Simulation summary

With DD-RSH-CAM, we obtain for Pt in an interstitial position in anatase titanium(IV) oxide (I4₁/amd) (remark: a lower state may be missing; an unsure finite-size correction; the carriers may be the host's own; a charge may not be stable; this method missed its lab check on levels) an emission FWHM at 300 K for electron capture in charge state +5 of 0.69 eV.